r2SCAN run on amorphous ternary oxide containing indium and gallium in a mole ratio of 1 to 2, 24 In atoms, non-defective cell, melt-quench realization 3 (remark: not checked against measurements; a learned potential made the glass) finished: standard deviation of per-atom In 1s binding-energy shifts in the initial-state approximation = 0.27 eV, lowest initial-state In 1s BE shift relative to the site average = -0.65 eV, most positive initial-state In 1s chemical shift from the average binding energy of these indium atoms = 0.40 eV